First-principles data

Calculations on Ba4Y2ScInSe10 in Cm with DFT-r2SCAN yield a me* of 0.53 m_0. Calculations on TiSiC2 in P3m1 with DFT-PBEsol (remark: doubtful) yield a me* of 1.05 m_0. With GLLB-SC, we obtain for Sr2OCl2 in Cmmm, No. 65 (pressure: 6 GPa) a me* of 0.63 m_0. With PBE+D4, we obtain for magnesium cadmium sulfide (MgCdS2) in R-3m, No. 166 a me* of 0.29 m_0.